Computed values

Formula; Functional; Remark; Griffith work of fracture of the perfect crystal on the boundary planes [J/m²]
[1-10] asymmetric tilt boundary Σ9 (5 5 11)/(1 1 13) in fcc-Rh; DFT (r2SCAN); not checked against measurements; 5.35
diamond-cubic Ge Σ3 (55-7)/(-1-13)[1-10] ATGB; DFT (r2SCAN); not checked against measurements; 2.53
β-Sn (411) twin GB; DFT (r2SCAN); not checked against measurements; 1.01
(11-28)[1-100] symmetric tilt grain boundary in hcp Zr; DFT (r2SCAN); not checked against measurements; 3.79